First-principles data

| formula | symmetry | functional | formation energy from the elements [eV per atom] |
|---|---|---|---|
| WTe$_3$O$_{12}$ | R-3c | HSE06 hybrid DFT | -1.10 |
| CaIn$_5$O$_8$ | R-3m | r2SCAN meta-GGA | -1.94 |